Simulation summary

RPBE predicts that an ordered alloy with silicon at a site fraction x = 1/16 on the molybdenum sublattice of Mo [No. 229] (neutral Mo15Si cell of symmetry Pm-3m, in tension along [100], other stresses relaxed) has a σ_true (tension, ε = 12.5%) of 22.8 GPa, a σ_true (tension, ε = 13.8%) of 22.6 GPa and a σ_true (tension, ε = 15%) of 21.7 GPa.